{"compound": "a-SiO2 (4.1 OH/nm²)", "system": "reaction O-H* + CoCp2 → O-Co(C5H5)* + CpH (CoCp2 = bis(cyclopentadienyl)cobalt) at a full inhibitor layer of acetic acid (bound by AcOH + OH* → C2H3O2* + H2O; 3.4 per nm²), cell footprint 1.45 nm², gas pressure set to 10 Pa", "method": "transition-state theory on rev-vdW-DF2//r2SCAN+rVV10", "remark": "not checked against measurements; an unconfirmed saddle; one patch of a glass that a learned potential made; the slab has a lower form; with estimated vibrations", "log10 of the site-normalized net reaction rate in s⁻¹ at 150 °C, with competing channels neglected": -12.2, "log10 of the site-normalized net reaction rate in s⁻¹ at 250 °C, with competing channels neglected": -10.1, "log10 of the site-normalized net reaction rate in s⁻¹ at 350 °C, with competing channels neglected": -8.7}
{"compound": "bare W(110)", "system": "reaction Mo(cht)(CO)3 → C10H7MoO3* + H* (by C-H scission; Mo(cht)(CO)3 = tricarbonyl(cycloheptatriene)molybdenum) at a full inhibitor layer of 3-hexyne (bound by hexyne → C6H9* + ½ H2; 3.4 per nm²), 1.48 nm² cell, gas at 10 Pa", "method": "transition-state theory on rev-vdW-DF2//r2SCAN+rVV10", "remark": "not checked against measurements; assumes that the H is carried off; from a constrained structure, not a true saddle; the top may be a constrained point on the way into the layer; with estimated vibrations", "log10 of the site-normalized net reaction rate in s⁻¹ at 150 °C, with competing channels neglected": -39.3, "log10 of the site-normalized net reaction rate in s⁻¹ at 250 °C, with competing channels neglected": -32.6, "log10 of the site-normalized net reaction rate in s⁻¹ at 350 °C, with competing channels neglected": -28.1}
{"compound": "a-HfO2 (6.7 OH/nm²)", "system": "reaction O-H* + HfCp(NMe2)3 → O-Hf(C5H5)(NMe2)2* + HNMe2 (HfCp(NMe2)3 = (cyclopentadienyl)tris(dimethylamido)hafnium) at a full inhibitor layer of butyl(dimethylamino)dimethylsilane (bound by SiMe2(nBu)(NMe2) + H* → SiC6H15* + C2H7N; 2.5 per nm²), less one molecule per cell,, cell footprint 1.19 nm², gas pressure set to 10 Pa", "method": "transition-state theory on optB88-vdW//r2SCAN+rVV10", "remark": "not checked against measurements; one patch of a glass that a learned potential made; with estimated vibrations", "log10 of the site-normalized net reaction rate in s⁻¹ at 150 °C, with competing channels neglected": -4.5, "log10 of the site-normalized net reaction rate in s⁻¹ at 250 °C, with competing channels neglected": -4.8, "log10 of the site-normalized net reaction rate in s⁻¹ at 350 °C, with competing channels neglected": -4.9}
{"compound": "clean Ru(0001) surface", "system": "reaction Ru(tmm)(CO)3 → Ru(tmm)(CO)2* + CO* (Ru(tmm)(CO)3 = tricarbonyl(trimethylenemethane)ruthenium) at a full inhibitor layer of 1,2,4-triazole (bound by triazole → C2H3N3*; 3.8 per nm²), cell footprint 1.57 nm², gas pressure set to 10 Pa", "method": "transition-state theory on rev-vdW-DF2//r2SCAN+rVV10", "remark": "not checked against measurements; an unconfirmed saddle; the inhibitors move aside, over an unknown barrier; the product can fall back, so it assumes a further step that takes 1 s; with estimated vibrations", "log10 of the site-normalized net reaction rate in s⁻¹ at 150 °C, with competing channels neglected": -6.6, "log10 of the site-normalized net reaction rate in s⁻¹ at 250 °C, with competing channels neglected": -5.8, "log10 of the site-normalized net reaction rate in s⁻¹ at 350 °C, with competing channels neglected": -6.8}
{"compound": "a-Si3N4 slab terminated by NH2 (4.3 nm⁻²) and NH (4.3 nm⁻²)", "system": "reaction C4H11O3Si* + H* → C4H10 + H2O3Si* at a full inhibitor layer of butyltrihydroxysilane (bound by Si(nBu)(OH)3 + NH2* → SiC4H11O3* + NH3; 3.4 per nm²), 1.16 nm² surface unit cell", "method": "transition-state theory on ωB97M-V//r2SCAN+rVV10", "remark": "r2SCAN+rVV10 missed its lab check on layers' densities and losses; its edge-sharing tetrahedra may be unusually reactive; one patch of a glass that a learned potential made; the slab has a lower form", "log10 of the site-normalized net reaction rate in s⁻¹ at 150 °C, with competing channels neglected": -24.6, "log10 of the site-normalized net reaction rate in s⁻¹ at 250 °C, with competing channels neglected": -17.5, "log10 of the site-normalized net reaction rate in s⁻¹ at 350 °C, with competing channels neglected": -12.7, "log10 of the site-normalized net reaction rate in s⁻¹ at 450 °C, with competing channels neglected": -9.3}
{"compound": "clean Mo(110) surface", "system": "reaction Mo(NtBu)2(NMe2)2 → Mo(NtBu)2(NMe2)* + NMe2* (Mo(NtBu)2(NMe2)2 = bis(tert-butylimido)bis(dimethylamido)molybdenum) at a full inhibitor layer of 3-hexyne (bound by hexyne → C6H9* + ½ H2; 3.3 per nm²), cell footprint 1.54 nm², gas pressure set to 10 Pa", "method": "transition-state theory on rev-vdW-DF2//r2SCAN+rVV10", "remark": "not checked against measurements; from a constrained structure, not a true saddle; its electronic state is in doubt; the final products' energy is unknown; with estimated vibrations", "log10 of the site-normalized net reaction rate in s⁻¹ at 150 °C, with competing channels neglected": -46.3, "log10 of the site-normalized net reaction rate in s⁻¹ at 250 °C, with competing channels neglected": -38.9, "log10 of the site-normalized net reaction rate in s⁻¹ at 350 °C, with competing channels neglected": -33.8}
{"compound": "hydroxylated m-ZrO2(-111), bridging OH coverage 4.5 nm⁻²", "system": "reaction O-H* + Ru(dmbd)(CO)3 → O-Ru(CO)3(dmbd·H)* (Ru(dmbd)(CO)3 = tricarbonyl(2,3-dimethylbutadiene)ruthenium), cell footprint 1.33 nm², gas pressure set to 10 Pa", "method": "transition-state theory on ωB97M-V//r2SCAN+rVV10", "remark": "r2SCAN+rVV10 missed its lab check on sticking probabilities; a higher saddle may lie on the way; a lower path may exist; the product can fall back, so it assumes a further step that takes 1 s; with estimated vibrations", "log10 of the site-normalized net reaction rate in s⁻¹ at 150 °C, with competing channels neglected": -12.7, "log10 of the site-normalized net reaction rate in s⁻¹ at 250 °C, with competing channels neglected": -13.2, "log10 of the site-normalized net reaction rate in s⁻¹ at 350 °C, with competing channels neglected": -13.7, "log10 of the site-normalized net reaction rate in s⁻¹ at 450 °C, with competing channels neglected": -14.0}
{"compound": "clean Cu(111) surface", "system": "reaction Hthd → C11H19O2* + H* (by C-H scission; Hthd = 2,2,6,6-tetramethyl-3,5-heptanedione (enol)), cell footprint 1.48 nm², gas pressure set to 10 Pa", "method": "transition-state theory on rev-vdW-DF2//r2SCAN+rVV10", "remark": "this method missed its lab check on sticking probabilities; assumes that the H is carried off; with estimated vibrations", "log10 of the site-normalized net reaction rate in s⁻¹ at 150 °C, with competing channels neglected": -7.6, "log10 of the site-normalized net reaction rate in s⁻¹ at 250 °C, with competing channels neglected": -6.2, "log10 of the site-normalized net reaction rate in s⁻¹ at 350 °C, with competing channels neglected": -5.2, "log10 of the site-normalized net reaction rate in s⁻¹ at 450 °C, with competing channels neglected": -4.4}
{"compound": "a-Al2O3 (7.2 OH/nm²)", "system": "reaction O-H* + MoO2Cl2 → O-MoO2Cl* + HCl at a full inhibitor layer of iodoethane (bound by EtI + H* → C2H5* + HI; 4.5 per nm²), cell footprint 1.11 nm², gas pressure set to 10 Pa", "method": "transition-state theory on r2SCAN+rVV10", "remark": "not checked against measurements; a higher saddle may lie on the way; an unconfirmed saddle; one patch of a glass that a learned potential made; the separated products may be too high; the slab has a lower form; with estimated vibrations", "log10 of the site-normalized net reaction rate in s⁻¹ at 250 °C, with competing channels neglected": 4.0, "log10 of the site-normalized net reaction rate in s⁻¹ at 400 °C, with competing channels neglected": 3.1, "log10 of the site-normalized net reaction rate in s⁻¹ at 550 °C, with competing channels neglected": 2.4}
{"compound": "a-Ta2O5 (4.7 OH/nm²)", "system": "reaction O-H* + Hf(NMe2)4 → O-Hf(NMe2)3* + HNMe2 (Hf(NMe2)4 = tetrakis(dimethylamido)hafnium) at a full inhibitor layer of trimethoxy(propyl)silane (bound by Si(nPr)(OMe)3 + H* → SiC5H13O2* + CH4O; 1.6 per nm²), less one molecule per cell,, cell footprint 1.27 nm², gas pressure set to 10 Pa", "method": "transition-state theory on ωB97M-V//r2SCAN+rVV10", "remark": "not checked against measurements; a higher saddle may lie on the way; an unconfirmed saddle; one patch of a glass that a learned potential made; the slab has a lower form; with estimated vibrations", "log10 of the site-normalized net reaction rate in s⁻¹ at 150 °C, with competing channels neglected": 4.1, "log10 of the site-normalized net reaction rate in s⁻¹ at 250 °C, with competing channels neglected": 3.4, "log10 of the site-normalized net reaction rate in s⁻¹ at 350 °C, with competing channels neglected": 1.9}
{"compound": "clean (100)-oriented TiN surface", "system": "reaction [Cl]* + Ru(EtCp)2 → EtCp* + [Cl]Ru(EtCp) (Ru(EtCp)2 = bis(ethylcyclopentadienyl)ruthenium) at a full inhibitor layer of chlorotrimethylsilane (bound by SiMe3Cl → SiC3H9* + Cl*; 2.2 per nm²), cell footprint 1.78 nm², gas pressure set to 10 Pa", "method": "transition-state theory on rev-vdW-DF2//r2SCAN+rVV10", "remark": "not checked against measurements; from a constrained structure, not a true saddle; the reference layer relaxed to a lower form; with estimated vibrations", "log10 of the site-normalized net reaction rate in s⁻¹ at 150 °C, with competing channels neglected": -43.3, "log10 of the site-normalized net reaction rate in s⁻¹ at 250 °C, with competing channels neglected": -34.5, "log10 of the site-normalized net reaction rate in s⁻¹ at 350 °C, with competing channels neglected": -28.6}